{"compound": "LaCl", "space_group": "R-3m", "method": "r2SCAN+rVV10", "theoretical density [g/cm3]": 4.38, "energy relative to competing phases [meV atom⁻¹]": 131, "cohesive energy per atom [eV atom⁻¹]": 4.59, "total DOS at the Fermi energy [per eV per atom]": 0.24}